{"compound": "monolayer In2Se3 with the α-In2Se3-type structure", "system": "at +2% biaxial strain, in a form with sixfold metals and the middle anion moved along a lattice vector, on the polar form's lattice", "method": "DFT-r2SCAN", "remark": "not checked against measurements", "relative energy (polar phase set to zero) [meV per 5-atom cell]": 101.47}
{"compound": "1L-In2S3 (α-In2Se3 type)", "system": "at -4% biaxial strain, in a form with sixfold metals and the middle anion centred (AbCaB), on the polar form's lattice", "method": "HSE06 on r2SCAN+rVV10 geometries", "remark": "not checked against measurements", "relative energy (polar phase set to zero) [meV per 5-atom cell]": -37.10}